{"compound": "YbPo2", "space_group": "I4/mcm", "method": "r²SCAN", "D_calc [g cm⁻³]": 9.83, "atomization energy per atom [eV atom⁻¹]": 3.10, "N(E_F) [per eV per atom]": 0.38}